With transition-state theory on rev-vdW-DF2//r2SCAN+rVV10, we obtain for the reaction [C4H9S]* + MoCl5 → Cl* + [C4H9S]MoCl4* at a full inhibitor layer of butanethiol (bound by BuSH → C4H9S* + ½ H2; 5.6 per nm²) on pristine TiN(100) (1.78 nm² supercell, gas pressure 10 Pa) (remark: not checked against measurements; from a constrained structure, not a true saddle; the adsorbed precursor is ionized, so this holds only at about one per cell; the reference layer relaxed to a lower form; the top may be a constrained point on the way into the layer; with estimated vibrations) a Arrhenius activation energy of the reaction from the adsorbed state (400 °C) of 2.34 eV, a log10 of the rate constant of the reaction from the adsorbed state in s⁻¹ (400 °C) of -6.2 and a log10 of the forward rate per site in s⁻¹, ignoring the reverse reaction (400 °C) of -14.5.
Calculations on the CH₂NH₂* fragmentation step giving CH₂* + NH₂* on an Mo(321) slab with optB88-vdW//rev-vdW-DF2 (remark: the same calculation in rev-vdW-DF2 missed its lab check) yield an activation barrier from the adsorbed reactant of 0.68 eV.
With r2SCAN-D4//ωB97X-D3(BJ), we obtain for dissociative ionization of gaseous ScFCl₂ into ScCl₂ + F⁺ + 2 e⁻ by electron impact (remark: not checked against measurements) a thermochemical threshold energy at 0 K of 24.36 eV.
Calculations on a Ru_Hf center in monoclinic hafnium dioxide (charge +1, spin 3/2, about C1 symmetry, nucleus: Ru with 6 O at 1.87 to 2.06 Å, part of the defect and with the most spin) with r2SCAN on HSE06 geometries yield a net spin on the atom (in its Voronoi cell) of 2.068 electrons.
Calculations on Mg and Ti co-doped wurtzite GaN (8.33% and 8.33% of cation sites, respectively) (unstressed, one Ga₄₀Mg₄Ti₄N₄₈ SQS, uniform polarity inversion across the flat-layer hexagonal state) with DFT (LDA) (remark: the same calculation in r2SCAN+rVV10 missed its lab check; real films switch at far lower fields) yield an intrinsic coercive field from the path's steepest slope (forward) of 32.3 MV/cm and an intrinsic coercive field from the path's steepest slope (backward) of 31.0 MV/cm.
With DFT-HSE06, we obtain for ZrO₂:(Ga,Nb) in the polar Pca2₁ phase, on 3.12% and 3.12% of cation sites respectively (σ = 0, single SQS configuration, Zr₃₀GaNbO₆₄) (remark: not checked against measurements) a calculated band gap (counting any defect levels) of 4.8 eV.
Calculations on the band of the antisymmetric Hf-Cl stretch of Cl bonded to Hf (one mode per cell) at the reacting site after the step O-H* + HfCl4 → O-HfCl3* + HCl on Si(100)-(2×1), with one OH and one H on each dimer, and every OH on the same side of the row (1.2 nm² cell) with DFT-PBEsol (remark: not checked against measurements; the product may have lower forms; less sure, as it couples to atoms that were held) yield an infrared intensity (per cell, field normal to the surface) of 20 km/mol.
With LAK on r2SCAN geometries, we obtain for a Ga atom (bonded to 4 O; 3.86 Å from the defect) at interstitial H (charge -1; as a hydroxyl; nearest metals Ga at 2.5 Å, Ga at 2.6 Å, Zn at 2.6 Å, Ga at 2.8 Å and Zn at 2.9 Å) in melt-quenched amorphous InGaZnO₄ (quench rate 270 K/ps) (remark: such values missed their lab check; a learned potential made the glass; it may ionize in a larger cell; metals trap two of the electrons, and in HSE06 such forms are almost never as stable as charge +1) a quadrupole coupling C_Q of ⁷¹Ga of 18.3 MHz.
With ωB97X-D3(BJ), we obtain for gaseous V(SH) (name: (sulfanyl)vanadium) a zero-point energy of 0.224 eV.
With DFT-r2SCAN, we obtain for the tetragonal P42/nmc phase of ZrO₂ with Sn on 3.12% of the cation sublattice and charge-uncompensated vacancies on 1.56% of the O sublattice (σ = 0, single SQS configuration, Zr₃₁SnO₆₃) (remark: the same calculation in r2SCAN+rVV10 missed its lab check) a mean static permittivity (at fixed strain) of 54.3, a lowest principal static permittivity (at fixed strain) of 19.0, a middle principal static permittivity (at fixed strain) of 71.8 and a highest principal static permittivity (at fixed strain) of 72.2.
With ωB97M-V//ωB97X-D3(BJ), we obtain for the gas-phase dissociative electron attachment e⁻ + InH2(NEtMe) → InH(NEtMe) + H⁻ (remark: not checked against measurements) a thermochemical threshold energy at 0 K of 2.31 eV.
Calculations on the gas-phase reaction W(NMe2)5 → WH(NMe2)4 + MeN=CH2 with ωB97M-V//PBE0-D3(BJ) (remark: not checked against measurements) yield a reaction enthalpy at 298 K of 125.4 kJ/mol, a Gibbs energy of reaction at 298 K and 1 bar of 69 kJ/mol, a Gibbs energy of reaction at 500 K and 1 bar of 31 kJ/mol and a Gibbs energy of reaction at 700 K and 1 bar of -7 kJ/mol.